## reaction Al(N(CH3)2)3* + Co(tmeda)Cl2* → Al(N(CH3)2)3Cl* + Co(tmeda)Cl* on Al/Co-terminated CoAl(110), tmeda: tetramethylethylenediamine
r²SCAN+rVV10//rev-vdW-DF2 results
remark: the same calculation in rev-vdW-DF2 missed its lab check; the energy of spin polarization is rev-vdW-DF2's; close to its periodic image, so may depend on the cell's size; may be too high, as its change with spin is borrowed; the barrier may be far too high, as the path may not begin at the reactant's lowest pose; no saddle, as the path falls straight to the products; the slab's lower magnetic state isn't used
energy of the proposed path's top above the separately adsorbed reactants: 0.60 eV

## the reaction Ta(CH3)3Cl2* + AlI3* → Ta(CH3)3Cl* + AlClI3* on Al-terminated Al3Ta(110)
optB88-vdW//rev-vdW-DF2 results
remark: the same calculation in rev-vdW-DF2 missed its lab check; an adsorbed state has a lower form, perhaps behind a barrier; no saddle was found on the path; further bonds break past the saddle
energy of the proposed path's top above the separately adsorbed reactants: 0.63 eV

## the reaction Ni(tmeda)Cl2* + Al(N(CH3)2)2* → Ni(tmeda)Cl* + Al(N(CH3)2)2Cl* on Al/Ni-terminated NiAl(110), tmeda: tetramethylethylenediamine
RPBE//rev-vdW-DF2 results
remark: no saddle was found on the path
energy of the proposed path's top above the separately adsorbed reactants: 0.40 eV

## reaction TiCl* + H* → Ti* + HCl* on Si-terminated TiSi(210) (axes b < c < a)
RPBE//rev-vdW-DF2 results
remark: no saddle was found on the path
energy of the proposed path's top above the separately adsorbed reactants: 2.20 eV

## surface reaction between Zn(C2H5)* and MoO2I2* giving Zn(C2H5)I* and MoO2I* on molybdenum (110)
RPBE//rev-vdW-DF2 results
remark: close to its periodic image, so may depend on the cell's size; no saddle, and the path may rise further; a reactant or product has no intact minimum
energy of the proposed path's top above the separately adsorbed reactants: 0.85 eV

## NH3* + Cl* → NH2* + HCl* step on the (100) surface of TiN with mixed N/Ti termination
optB88-vdW//rev-vdW-DF2 results
remark: the same calculation in rev-vdW-DF2 missed its lab check; freeing the products takes more than this barrier; a lower minimum lies just before the saddle; no saddle, and the path may rise further; a reactant or product has no intact minimum
energy of the proposed path's top above the separately adsorbed reactants: 1.96 eV

## O* + HI* → I* + OH* on Co(0001)
rev-vdW-DF2 results
remark: this method missed its lab check; no saddle, as the path falls straight to the products
energy of the proposed path's top above the separately adsorbed reactants: 0.03 eV

## reaction SiI* + H* → HI* + Si* on Si-terminated hexagonal MoSi2(10-11)
optB88-vdW//rev-vdW-DF2 results
remark: the same calculation in rev-vdW-DF2 missed its lab check; no saddle was found on the path
energy of the proposed path's top above the separately adsorbed reactants: 1.64 eV